First-principles data

formula, symmetry, system, method, remark, result
LaSb (lanthanum antimonide), -, "(110)-oriented film, around 15 angstroms thick, outermost lanthanum swapped out for gadolinium", HSE03, -, density of states within about 0.2 eV of the Fermi energy 0.361 states/eV per atom; spin polarization around the Fermi energy 1.38 %; largest on-site spin moment 7.387 μB
TiV2C2 (titanium vanadium carbide), R-3m, "(11-20) slab, 8.8 Å thick film", r2SCAN, -, density of states within about 0.2 eV of the Fermi energy 0.565 states/eV per atom
Cu-Zn compound Cu2Zn3, Fdd2, "(100) slab, 4.3 Å thick film", r2SCAN, doubtful, density of states within about 0.2 eV of the Fermi energy 0.312 states/eV per atom
La6GaSb2 (lanthanum gallium antimonide), P-62m, "(10-10) slab, 14.7 Å thick film", r2SCAN, -, density of states within about 0.2 eV of the Fermi energy 1.347 states/eV per atom